## CuAl5 (P-3m1), Mn substituting for Cu, 1 in 4
DFT (PBEsol) results
density of states N(E) averaged over approximately EF ± 0.4 eV: 0.438 states/eV per atom
spin polarization near the Fermi level: -4.65 %
M_tot per cell: 2.203 Bohr magnetons
maximum local spin moment: 2.227 Bohr magnetons

## Na2YScSe4 (P2/m), neutral Sc vacancy, 32-atom cell
AM05 results
remark: doubtful: the moment doesn't fit the electron count, so bands are partly filled on this k-mesh
M_tot per cell: 1.211 Bohr magnetons
maximum local spin moment: 0.116 Bohr magnetons

## Be2Ge2PAs3 (C2, no. 5), boron substituting for germanium, substituted fraction x = 1/8
hybrid DFT (HSE06) results
remark: doubtful: it includes the strain energy of another functional's geometry
energy of substitution: 1.34 eV

## CrTi2ZrN4 (P4/mmm, no. 123), neutral titanium-on-zirconium antisite, vs. pure elements, 32 atoms/cell
hybrid DFT (HSE06) results
remark: doubtful: it includes the strain energy of another functional's geometry
defect formation enthalpy ΔHf: -0.35 eV

## W2Mo5CrN8 (P3m1, no. 156)
DFT (r2SCAN) results
unit cell dimension a: 2.824 Å
lattice constant c: 22.66 Å

## Fe5Ni7 (C2/m)
hybrid DFT (HSE06) results
calculated band gap: 0.00 eV

## CeCoGe3, (100) film, about 11 Å thick, with Y for the outermost Ce
SOGGA results
net magnetization: 0.03 μB/atom

## KGaH (C2/m, no. 12)
DFT (r2SCAN) results
volume: 21.6 Å³/atom